1. NbMoN2 [Imm2], +3% biaxial strain in the (001) plane: DFT (LDA) mean density of states in a window of roughly ±0.2 eV centred on EF 0.380 states/eV per atom